DFT results

* Zn3InAlSe6 (space group No. 146): r2SCAN+rVV10 and r2SCAN largest longitudinal e 0.16 C/m², largest longitudinal d 3.4 pC/N, largest shear d 6.2 pC/N, size of hydrostatic d 0.9 pC/N, largest longitudinal g 40.9 mV m/N, largest thickness coupling k2 0.4 %
* SbBO3 (space group No. 9): r2SCAN+rVV10 and r2SCAN largest longitudinal e 1.05 C/m², largest longitudinal d 49.8 pC/N, largest shear d 46.2 pC/N, size of hydrostatic d 36.4 pC/N, largest longitudinal g 489 mV m/N, largest thickness coupling k2 42.2 %
* BaSrPdF6 (space group No. 41): DFT-r2SCAN largest longitudinal e 0.05 C/m², largest longitudinal d 1.5 pC/N, largest shear d 4.2 pC/N, size of hydrostatic d 0.4 pC/N, largest longitudinal g 25.9 mV m/N, largest thickness coupling k2 0.1 %
* Ga2AlAsTe3 (space group Cm): r2SCAN+rVV10 and r2SCAN largest longitudinal e 0.25 C/m², largest longitudinal d 3.3 pC/N, largest shear d 5.7 pC/N, size of hydrostatic d 3.7 pC/N, largest longitudinal g 31.0 mV m/N, largest thickness coupling k2 0.7 %
* Ca3MoN4 (space group Pmn21): DFT-r2SCAN largest longitudinal e 1.54 C/m², largest longitudinal d 36.3 pC/N, largest shear d 39.0 pC/N, size of hydrostatic d 12.8 pC/N, largest longitudinal g 202 mV m/N, largest thickness coupling k2 19.5 %
* Ce(HCO2)3 (space group R3m): r2SCAN+U and HSE06 largest longitudinal e 0.39 C/m², largest longitudinal d 6.5 pC/N, largest shear d 12.6 pC/N, size of hydrostatic d 2.4 pC/N, largest longitudinal g 90.7 mV m/N, largest thickness coupling k2 2.0 %
* Ca4Al2Si2O11 (space group No. 5): DFT-r2SCAN largest longitudinal e 0.39 C/m², largest longitudinal d 2.2 pC/N, largest shear d 4.6 pC/N, size of hydrostatic d 0.2 pC/N, largest longitudinal g 13.6 mV m/N, largest thickness coupling k2 0.3 %
* Ba12Cl5F19 (space group No. 189): DFT-r2SCAN largest longitudinal e 0.08 C/m², largest longitudinal d 1.8 pC/N, largest shear d 3.6 pC/N, size of hydrostatic d 0.0 pC/N, largest longitudinal g 21.9 mV m/N, largest thickness coupling k2 0.1 %
* Ba2MnSe2F2 (space group No. 115): r2SCAN and HSE06 largest longitudinal e 0.10 C/m², largest longitudinal d 1.4 pC/N, largest shear d 3.1 pC/N, size of hydrostatic d 0.0 pC/N, largest longitudinal g 15.0 mV m/N, largest thickness coupling k2 0.1 %
* AgGaP2S6 (space group No. 5): r2SCAN+rVV10 and r2SCAN largest longitudinal e 0.08 C/m², largest longitudinal d 1.2 pC/N, largest shear d 4.5 pC/N, size of hydrostatic d 0.4 pC/N, largest longitudinal g 13.7 mV m/N, largest thickness coupling k2 0.0 %
* Cu3CoF8 (space group No. 1): r2SCAN+U and HSE06 largest longitudinal e 0.25 C/m², largest clamped film e31f 0.41 C/m², largest harvesting figure 2.5 GPa
* Ba2BiAlS5 (space group No. 36): r2SCAN+rVV10 and r2SCAN largest longitudinal e 0.28 C/m², largest longitudinal d 4.6 pC/N, largest shear d 8.8 pC/N, size of hydrostatic d 2.1 pC/N, largest longitudinal g 37.4 mV m/N, largest thickness coupling k2 0.4 %
* ordered CdSe0.2S0.8 (space group No. 160): r2SCAN+rVV10 and r2SCAN largest longitudinal e 0.37 C/m², largest longitudinal d 7.6 pC/N, largest shear d 13.1 pC/N, size of hydrostatic d 0.1 pC/N, largest longitudinal g 89.9 mV m/N, largest thickness coupling k2 1.8 %
* Ba2MgBiAs (space group No. 36): r2SCAN+rVV10 and r2SCAN largest longitudinal e 0.45 C/m², largest longitudinal d 15.4 pC/N, largest shear d 30.7 pC/N, size of hydrostatic d 2.4 pC/N, largest longitudinal g 98.9 mV m/N, largest thickness coupling k2 2.6 %
* GeTa3(PO4)6 (space group No. 146): PBEsol+U largest longitudinal e 0.20 C/m², largest longitudinal d 1.7 pC/N, largest shear d 3.6 pC/N, size of hydrostatic d 0.3 pC/N, largest longitudinal g 18.3 mV m/N, largest thickness coupling k2 0.3 %
* Mg3CdS4 (space group P-43m): DFT-r2SCAN largest longitudinal e 0.35 C/m², largest longitudinal d 5.8 pC/N, largest shear d 10.0 pC/N, size of hydrostatic d 0.0 pC/N, largest longitudinal g 90.6 mV m/N, largest thickness coupling k2 1.9 %
* RbCu2TaTe4 (space group No. 40): r2SCAN+rVV10 and r2SCAN largest longitudinal e 0.12 C/m², largest longitudinal d 3.7 pC/N, largest shear d 9.3 pC/N, size of hydrostatic d 1.2 pC/N, largest longitudinal g 39.9 mV m/N, largest thickness coupling k2 0.3 %
* alpha-sodium disulfide (space group No. 189): DFT-r2SCAN largest longitudinal e 0.06 C/m², largest longitudinal d 1.7 pC/N, largest shear d 3.5 pC/N, size of hydrostatic d 0.0 pC/N, largest longitudinal g 36.2 mV m/N, largest thickness coupling k2 0.1 %
* La3ScO6 (space group Cmc21): DFT-r2SCAN largest longitudinal e 0.29 C/m², largest longitudinal d 3.3 pC/N, largest shear d 7.7 pC/N, size of hydrostatic d 0.1 pC/N, largest longitudinal g 21.5 mV m/N, largest thickness coupling k2 0.3 %
* ScHfTaO6 (space group No. 102): DFT-r2SCAN largest longitudinal e 0.13 C/m², largest longitudinal d 0.5 pC/N, largest shear d 1.0 pC/N, size of hydrostatic d 0.4 pC/N, largest longitudinal g 1.7 mV m/N, largest thickness coupling k2 0.0 %
* Ba2MgAsP (space group Cmc21): r2SCAN+rVV10 and r2SCAN largest longitudinal e 0.36 C/m², largest longitudinal d 9.4 pC/N, largest shear d 18.8 pC/N, size of hydrostatic d 0.2 pC/N, largest longitudinal g 64.4 mV m/N, largest thickness coupling k2 1.4 %
* AgGaTeSe (space group No. 9): r2SCAN+rVV10 and r2SCAN largest longitudinal e 0.15 C/m², largest longitudinal d 3.6 pC/N, largest shear d 9.7 pC/N, size of hydrostatic d 0.6 pC/N, largest longitudinal g 35.3 mV m/N, largest thickness coupling k2 0.3 %
* Al4B6O15 (space group R3): DFT-r2SCAN largest longitudinal e 0.15 C/m², largest longitudinal d 1.4 pC/N, largest shear d 2.8 pC/N, size of hydrostatic d 0.3 pC/N, largest longitudinal g 29.4 mV m/N, largest thickness coupling k2 0.3 %
* ScNbIr2Sb2 (space group No. 31): DFT-r2SCAN largest longitudinal e 0.49 C/m², largest longitudinal d 3.0 pC/N, largest shear d 5.1 pC/N, size of hydrostatic d 0.4 pC/N, largest longitudinal g 14.6 mV m/N, largest thickness coupling k2 0.4 %
* zinc nitride fluoride (space group No. 33): DFT-r2SCAN largest longitudinal e 0.47 C/m², largest longitudinal d 5.7 pC/N, largest shear d 5.4 pC/N, size of hydrostatic d 9.1 pC/N, largest longitudinal g 97.8 mV m/N, largest thickness coupling k2 6.1 %
* ordered Cd0.75Zn0.25S (space group No. 215): DFT-r2SCAN largest longitudinal e 0.31 C/m², largest longitudinal d 5.2 pC/N, largest shear d 8.9 pC/N, size of hydrostatic d 0.0 pC/N, largest longitudinal g 62.5 mV m/N, largest thickness coupling k2 1.1 %
* ZnInAlTe2Se2 (space group P1): r2SCAN+rVV10 and r2SCAN largest longitudinal e 0.18 C/m², largest longitudinal d 2.9 pC/N, largest shear d 5.2 pC/N, size of hydrostatic d 0.4 pC/N, largest longitudinal g 32.4 mV m/N, largest thickness coupling k2 0.4 %
* Ni2FeSbO6 (space group No. 146): r2SCAN+U and HSE06 largest longitudinal e 0.64 C/m², largest longitudinal d 3.1 pC/N, largest shear d 6.2 pC/N, size of hydrostatic d 0.8 pC/N, largest longitudinal g 27.4 mV m/N, largest thickness coupling k2 1.1 %
* Mg4B6O13 (space group No. 217): DFT-r2SCAN largest longitudinal e 0.14 C/m², largest longitudinal d 0.7 pC/N, largest shear d 1.3 pC/N, size of hydrostatic d 0.0 pC/N, largest longitudinal g 12.5 mV m/N, largest thickness coupling k2 0.1 %
* Cu3TaSe2S2 (space group No. 35): DFT-r2SCAN largest longitudinal e 0.15 C/m², largest longitudinal d 3.5 pC/N, largest shear d 6.4 pC/N, size of hydrostatic d 0.7 pC/N, largest longitudinal g 60.4 mV m/N, largest thickness coupling k2 0.6 %
* ZnGa2Te3S (space group No. 1): r2SCAN+rVV10 and r2SCAN largest longitudinal e 0.12 C/m², largest longitudinal d 2.3 pC/N, largest shear d 4.8 pC/N, size of hydrostatic d 0.5 pC/N, largest longitudinal g 23.0 mV m/N, largest thickness coupling k2 0.2 %
* CdBeS2 (space group No. 26): DFT-r2SCAN largest longitudinal e 0.23 C/m², largest longitudinal d 2.7 pC/N, largest shear d 5.4 pC/N, size of hydrostatic d 0.6 pC/N, largest longitudinal g 34.0 mV m/N, largest thickness coupling k2 0.5 %